Simulation summary

Formula; Case; Theory; Remark; O 1s binding energy shift in the initial-state approximation, relative to the O mean in the pristine film [eV]; Initial-state O 1s core-level binding energy shift relative to the same atom in the defect-free structure [eV]
low-density amorphous structure of InGaZnO4 at 5.24 grams per cubic centimetre; "O atom (bonded to 2 In and 2 Zn; 3.70 Å from the defect) at an O vacancy holding one H (charge +1; as H on metal; the missing O was bonded to 2 In and 2 Zn; nearest metals In at 2.0 Å, Zn at 2.2 Å, In at 2.2 Å, Zn at 2.3 Å and Ga at 3.4 Å)"; r2SCAN meta-GGA; "not checked against measurements; a learned potential made the glass; without the cell's charged background, about 0.2 eV higher per unit of positive charge; with the core hole its sign may differ"; -0.10; 0.20
a-In–Ga–Zn–O with cation ratio In:Ga:Zn = 4:1:1; "O atom (bonded to 4 In; 3.32 Å from the defect) at interstitial H (charge +1; as a hydroxyl; nearest metals Ga at 2.4 Å, In at 2.6 Å, In at 2.6 Å, In at 2.9 Å and Ga at 3.2 Å)"; r2SCAN meta-GGA; "not checked against measurements; a learned potential made the glass; without the cell's charged background, about 0.2 eV higher per unit of positive charge; with the core hole its sign may differ"; 0.84; 0.23
In-Zn-O in the amorphous phase (In:Zn at. ratio 2:1); "O atom (bonded to 3 In and 1 Zn; to 2 In and 1 Zn without the defect; 3.38 Å from the defect) at interstitial H (charge +1; as a hydroxyl; nearest metals In at 2.6 Å, Zn at 2.6 Å, In at 2.7 Å, In at 3.1 Å and In at 3.2 Å)"; r2SCAN meta-GGA; "not checked against measurements; a learned potential made the glass; includes a lasting rearrangement of the glass; without the cell's charged background, about 0.2 eV higher per unit of positive charge; with the core hole its sign may differ"; 0.14; 0.30